Calculated properties

Within SevenNet-0 (machine-learned potential), hexagonal CoNi₅ (P6̄2m, No. 189) is found to have a stiffness matrix element C44 of 69.13 GPa, a Voigt-Reuss-Hill Poisson ratio ν_VRH of 0.333, a polycrystalline longitudinal sound velocity of 6.089 km s⁻¹, a shear sound speed (polycrystalline) of 3.049 km s⁻¹ and a Θ_D (elastic) of 459.3 K.

tetragonal TaW₇ (P4/mmm, No. 123) was studied in PET-OMAD-S (machine-learned potential), where its stiffness matrix element C44 equals 116.6 GPa, its Voigt-Reuss-Hill Poisson ratio ν_VRH equals 0.324, its polycrystalline longitudinal sound velocity equals 4.726 km s⁻¹, its shear sound speed (polycrystalline) equals 2.411 km s⁻¹ and its Θ_D (elastic) equals 319.8 K.

Within PET-MAD-S 1.6 (machine-learned potential), rhombohedral SrAg₆F₈ (R3̄, No. 148) is found to have a stiffness matrix element C44 of 26.57 GPa, a Voigt-Reuss-Hill Poisson ratio ν_VRH of 0.418, a polycrystalline longitudinal sound velocity of 3.491 km s⁻¹, a shear sound speed (polycrystalline) of 1.307 km s⁻¹ and a Θ_D (elastic) of 176.8 K.

Within SevenNet-0 (machine-learned potential), tetragonal AgCuAsO₄ (I4̄, No. 82) is found to have a stiffness matrix element C44 of 15.23 GPa, a Voigt-Reuss-Hill Poisson ratio ν_VRH of 0.406, a polycrystalline longitudinal sound velocity of 3.338 km s⁻¹, a shear sound speed (polycrystalline) of 1.328 km s⁻¹ and a Θ_D (elastic) of 183.4 K.